formula & symmetry & system & theory & remark & result \\
\hline
orthorhombic Ni2Co5CuAl8 & Amm2 & - & r²SCAN & - & density of states within about 0.4 eV of the Fermi level 0.327 states/eV per atom; spin polarisation near the Fermi level 14.35 %; largest spin moment on one atom 0.921 μB; energy of mixing from NiCu3Al4 and NiCo3Al4 in the Cmmm structure -18.70 meV/atom \\
orthorhombic CoNi2Cu3Al6 & Cmmm & neutral Al on the Cu site (next to 8 Al, 3 Cu and 3 Ni), supercell size: 24 atoms & HISS & - & density of states within about 0.4 eV of the Fermi level 0.127 states/eV per atom; spin polarisation near the Fermi level -12.58 %; net spin moment of the cell 2.226 μB; largest spin moment on one atom 1.425 μB \\
hexagonal V4GeSiN2 & P-6m2 & neutral He interstitial defect, supercell size: 32 atoms & HSE & doubtful: the k-mesh, or the interpolation on it, may be too coarse & density of states within about 0.4 eV of the Fermi level 0.521 states/eV per atom \\
cubic Cu7BiO12 & Im-3 & neutral missing Cu atom (4-fold site), supercell size: 40 atoms & rVV10 & - & density of states within about 0.4 eV of the Fermi level 0.581 states/eV per atom \\
Hf2TaNbGe2 & Immm & - & HSE03 & - & density of states within about 0.4 eV of the Fermi level 0.384 states/eV per atom \\
cubic perovskite BaNbO3 & - & substitutional Rb impurity at the Ba site, on 1 of 8 sublattice sites & GGA-PBEsol & - & density of states within about 0.4 eV of the Fermi level 0.257 states/eV per atom \\
HfCo2Ga & Fm-3m & neutral Co-on-Ga antisite, 32-atom cell & OFR2 & - & density of states within about 0.4 eV of the Fermi level 0.505 states/eV per atom; spin polarisation near the Fermi level 38.16 %; net spin moment of the cell 11.07 μB; largest spin moment on one atom 1.789 μB \\
rhombohedral VIn2AlO6 & R3 & neutral missing In atom (site 2 of 2), supercell size: 40 atoms & GGA-PBEsol & - & density of states within about 0.4 eV of the Fermi level 0.290 states/eV per atom; spin polarisation near the Fermi level 98.90 %; net spin moment of the cell 5 μB; largest spin moment on one atom 1.306 μB \\